At the HSE06-D3(BJ) on r²SCAN+rVV10 geometries level, an antiparallel bilayer of SnS2 on H-MoTe2 in AbA CbA stacking (registry given bottom first, anions in caps, strained to a shared lattice constant a) (remark: not checked against measurements; sensitive to the layer spacing, which this method didn't relax) shows a relative energy with respect to AbA BaC stacking of 14.04 meV per unit cell.